First-principles data

| crystal | symmetry | case | theory | result |
|---|---|---|---|---|
| AgCuGa₄ intermetallic | P4/mmm, tetragonal | (101) surface, 3.4 Å thick film | DFT-r2SCAN | mean distance to the nearest neighbour 2.425 Å; distance between the film's outermost nuclei 1.124 Å; shortest distance between two atoms 2.407 Å |
| SrWO₄ (strontium tungsten oxide) | - | thin (010)-oriented layer, ≈12-Å-thick layer with the outermost O substituted by Se, indices in the ordered crystal's lattice basis | DFT-PBEsol | mean distance to the nearest neighbour 1.993 Å; height between the outermost atoms 12.34 Å; distance from a replaced site to the nearest atom of the rest of the film 2.307 Å |
| Sc₅Ru₄In intermetallic | P4/mmm, tetragonal | (101) surface, 12.6 Å thick film | DFT-r2SCAN | mean distance to the nearest neighbour 2.683 Å; distance between the film's outermost nuclei 11.69 Å; shortest distance between two atoms 2.518 Å |
| InP (indium phosphide) | - | thin (110)-oriented layer, ca. 10 Å thick, outermost phosphorus exchanged for arsenic | DFT-PBEsol | mean distance to the nearest neighbour 2.540 Å; height between the outermost atoms 9.028 Å; distance from a replaced site to the nearest atom of the rest of the film 2.582 Å |
| Rb₂NaAs (rubidium sodium arsenide) | P6₃/mmc, hexagonal | (101̄0) surface, 9.3 Å thick film | DFT-HSE06 | mean distance to the nearest neighbour 3.061 Å; distance between the film's outermost nuclei 9.009 Å; shortest distance between two atoms 2.726 Å |
| MnAsSe4 | C2/m | sheet, 1 layer | rVV10 | mean distance to the nearest neighbour 2.509 Å; height between the outermost atoms 3.006 Å; lattice constant a 3.592 Å; lattice constant b 6.401 Å |
| ScSeS | P1̄, triclinic | (100) surface, 11.2 Å thick film | DFT-HSE06 | mean distance to the nearest neighbour 2.439 Å; distance between the film's outermost nuclei 9.999 Å; shortest distance between two atoms 2.377 Å |
| PtAg3 | Pm-3m | (311) surface, 6.0 Å film | DFT-r2SCAN | mean distance to the nearest neighbour 2.766 Å; distance between the film's outermost nuclei 4.850 Å; shortest distance between two atoms 2.732 Å |
| Pb2SnSTe2 | P-3m1 | (11-20) surface, 4.4 Å film | DFT-r2SCAN | mean distance to the nearest neighbour 2.827 Å; distance between the film's outermost nuclei 2.108 Å; shortest distance between two atoms 2.723 Å |
| Ga4NP2Sb | P3m1 | (11-20) surface, 5.7 Å film | DFT-r2SCAN | mean distance to the nearest neighbour 2.205 Å; distance between the film's outermost nuclei 4.955 Å; shortest distance between two atoms 1.852 Å |
| Sb₂S₂Te | R3̄m, rhombohedral | two-dimensional crystal, 3L | HSE06+D3 | mean distance to the nearest neighbour 2.755 Å; height between the outermost atoms 26.45 Å; mean spacing of the layers 9.791 Å |
| La₆Co₂N (lanthanum cobalt nitride) | C2/m, monoclinic | (010) surface, 3.8 Å thick film | DFT-PBEsol | mean distance to the nearest neighbour 2.385 Å; distance between the film's outermost nuclei 2.260 Å; shortest distance between two atoms 2.273 Å |
| BaZnGe₃ (barium zinc germanide) | I4mm, tetragonal | (100) surface, 9.4 Å thick film | DFT-r2SCAN | mean distance to the nearest neighbour 2.737 Å; distance between the film's outermost nuclei 7.215 Å; shortest distance between two atoms 2.553 Å |
| Sc3ZnAl3Ge2 | P-62m | (10-10) surface, 5.9 Å film | DFT-r2SCAN | mean distance to the nearest neighbour 2.634 Å; distance between the film's outermost nuclei 4.569 Å; shortest distance between two atoms 2.584 Å |
| Co₃Ga intermetallic | I4/mmm, tetragonal | (100) surface, 7.2 Å thick film | DFT-r2SCAN | mean distance to the nearest neighbour 2.498 Å; distance between the film's outermost nuclei 5.573 Å; shortest distance between two atoms 2.492 Å |
| TaNi2Ga | Fm-3m | (110) surface, 6.3 Å film | DFT-r2SCAN | mean distance to the nearest neighbour 2.498 Å; distance between the film's outermost nuclei 4.190 Å; shortest distance between two atoms 2.463 Å |